Computed values

gaseous SiI(OMe)3 (name: iodotrimethoxysilane) was studied in binary-encounter-Bethe (BEB) theory on Hartree-Fock orbitals with an ωB97M-V threshold (remark: not checked against measurements), where its electron-impact TICS at 70 eV equals 19.6 Å², its electron-impact TICS at 100 eV equals 19.2 Å², its electron-impact TICS at 200 eV equals 15.4 Å², its electron-impact TICS at 500 eV equals 9.12 Å² and its electron-impact TICS at 1000 eV equals 5.55 Å².
gaseous CpH (name: cyclopentadiene) was studied in binary-encounter-Bethe (BEB) theory on Hartree-Fock orbitals with an ωB97M-V threshold (remark: not checked against measurements), where its electron-impact TICS at 70 eV equals 11.2 Å², its electron-impact TICS at 100 eV equals 10.9 Å², its electron-impact TICS at 200 eV equals 8.62 Å², its electron-impact TICS at 500 eV equals 5.04 Å² and its electron-impact TICS at 1000 eV equals 3.05 Å².
Within binary-encounter-Bethe (BEB) theory on Hartree-Fock orbitals with an ωB97M-V threshold, gaseous MgCpH (name: (cyclopentadienyl)hydridomagnesium) (remark: not checked against measurements) is found to have an electron-impact TICS at 70 eV of 13.7 Å², an electron-impact TICS at 100 eV of 13.0 Å², an electron-impact TICS at 200 eV of 10.0 Å², an electron-impact TICS at 500 eV of 5.78 Å² and an electron-impact TICS at 1000 eV of 3.48 Å².
gaseous GaBr2 (name: gallium dibromide) was studied in binary-encounter-Bethe (BEB) theory on Hartree-Fock orbitals with an ωB97M-V threshold (remark: not checked against measurements), where its electron-impact TICS at 70 eV equals 10.8 Å², its electron-impact TICS at 100 eV equals 10.1 Å², its electron-impact TICS at 200 eV equals 7.75 Å², its electron-impact TICS at 500 eV equals 4.54 Å² and its electron-impact TICS at 1000 eV equals 2.79 Å².